{"formula": "O6SnTi2", "sg": "C222, no. 21", "xc": "PBE", "lowest q = 0 optical phonon frequency ν_opt (minus sign if imaginary) [cm⁻¹]": -31.37, "⟨ε∞⟩": 3.183}
{"formula": "HgZn4S5", "sg": "I-4m2", "xc": "MACE-MPA-0 (machine-learned potential)", "lowest q = 0 optical phonon frequency ν_opt (minus sign if imaginary) [cm⁻¹]": 33.34}
{"formula": "ordered NbS0.5Se1.5", "sg": "P-3m1, no. 164", "xc": "GFN1-xTB (tight binding)", "lowest q = 0 optical phonon frequency ν_opt (minus sign if imaginary) [cm⁻¹]": -35.33}
{"formula": "smithsonite (zinc(II) carbonate)", "case": "external pressure of 5 GPa", "xc": "LDA", "lowest q = 0 optical phonon frequency ν_opt (minus sign if imaginary) [cm⁻¹]": 137.8}
{"formula": "Cs2I6PbSn", "sg": "P4/mmm, no. 123", "xc": "MACE-MPA-0 (machine-learned potential)", "lowest q = 0 optical phonon frequency ν_opt (minus sign if imaginary) [cm⁻¹]": -33.22}
{"formula": "BiCd2", "sg": "P6/mmm, no. 191", "xc": "LDA", "lowest q = 0 optical phonon frequency ν_opt (minus sign if imaginary) [cm⁻¹]": -36.01}
{"formula": "ordered Hf0.5Zr0.5O2", "sg": "P-4m2, no. 115", "case": "+1% equibiaxial strain in (001)", "xc": "PBEsol", "lowest q = 0 optical phonon frequency ν_opt (minus sign if imaginary) [cm⁻¹]": 72.48}
{"formula": "AsRbSeZn2", "sg": "I-4m2, no. 119", "xc": "PET-OMAD-S+D3(BJ) (machine-learned potential)", "lowest q = 0 optical phonon frequency ν_opt (minus sign if imaginary) [cm⁻¹]": -32.17}
{"formula": "ordered Cd0.5Zn0.5S", "sg": "P-4m2, no. 115", "case": "uniaxial strain ε = +1% along [110]", "xc": "LDA", "lowest q = 0 optical phonon frequency ν_opt (minus sign if imaginary) [cm⁻¹]": 64.47, "⟨ε∞⟩": 6.366, "directionally averaged long-wavelength refractive index": 2.523}
{"formula": "Al6P5As", "sg": "P3m1", "xc": "PET-OMAD-S (machine-learned potential)", "lowest q = 0 optical phonon frequency ν_opt (minus sign if imaginary) [cm⁻¹]": 53.55}
{"formula": "CoGePt", "sg": "F-43m, no. 216", "xc": "PET-OMat-S (machine-learned potential)", "lowest q = 0 optical phonon frequency ν_opt (minus sign if imaginary) [cm⁻¹]": 182.9}
{"formula": "cubic disilver oxide", "sg": "Pn-3m, no. 224", "case": "uniaxial strain ε = +1.5% along [110]", "xc": "PBE", "lowest q = 0 optical phonon frequency ν_opt (minus sign if imaginary) [cm⁻¹]": 37.57}
{"formula": "ordered Sc0.8Ga0.2N", "sg": "C2/m, no. 12", "xc": "PBE", "lowest q = 0 optical phonon frequency ν_opt (minus sign if imaginary) [cm⁻¹]": 106.0, "⟨ε∞⟩": 10.31, "directionally averaged long-wavelength refractive index": 3.210}
{"formula": "O18SrW6", "sg": "P6/mmm, no. 191", "xc": "PET-MAD-S 1.6 (machine-learned potential)", "lowest q = 0 optical phonon frequency ν_opt (minus sign if imaginary) [cm⁻¹]": -122.3}
{"formula": "BiFeTe3", "sg": "Pm-3m", "xc": "PET-OMat-S (machine-learned potential)", "lowest q = 0 optical phonon frequency ν_opt (minus sign if imaginary) [cm⁻¹]": -101.8}
{"formula": "AlCu3Ga2O6", "sg": "C2/m, no. 12", "xc": "PBE", "lowest q = 0 optical phonon frequency ν_opt (minus sign if imaginary) [cm⁻¹]": 87.18}
{"formula": "PtLiSi", "sg": "F-43m", "xc": "SevenNet-l3i5 (machine-learned potential)", "lowest q = 0 optical phonon frequency ν_opt (minus sign if imaginary) [cm⁻¹]": 227.9}
{"formula": "HgSeTeZn", "sg": "Pmm2, no. 25", "case": "+1% (100) biaxial strain, out-of-plane dimension fixed", "xc": "PBE", "lowest q = 0 optical phonon frequency ν_opt (minus sign if imaginary) [cm⁻¹]": 33.50}
{"formula": "SnS2", "sg": "Fd-3m", "case": "+2% uniaxial strain along [110], other dimensions held", "xc": "PBEsol", "lowest q = 0 optical phonon frequency ν_opt (minus sign if imaginary) [cm⁻¹]": 57.31}
{"formula": "NaSe2Yb", "sg": "R-3m, no. 166", "case": "uniaxial strain ε = -2% along [1-100]", "xc": "PBE", "lowest q = 0 optical phonon frequency ν_opt (minus sign if imaginary) [cm⁻¹]": 102.2}
{"formula": "TaVIr2", "sg": "P4/mmm", "xc": "PET-OMat-S (machine-learned potential)", "lowest q = 0 optical phonon frequency ν_opt (minus sign if imaginary) [cm⁻¹]": 85.40}
{"formula": "Ge2HfO8Zr", "sg": "Amm2, no. 38", "xc": "MACE-MPA-0 (machine-learned potential)", "lowest q = 0 optical phonon frequency ν_opt (minus sign if imaginary) [cm⁻¹]": -79.22}
{"formula": "KIn2Ga", "sg": "F-43m", "xc": "PET-MAD-S 1.6 (machine-learned potential)", "lowest q = 0 optical phonon frequency ν_opt (minus sign if imaginary) [cm⁻¹]": 73.03}
{"formula": "CuLiS", "sg": "P63/mmc, no. 194", "case": "+2% equibiaxial strain in (0001)", "xc": "r2SCAN", "lowest q = 0 optical phonon frequency ν_opt (minus sign if imaginary) [cm⁻¹]": 41.90}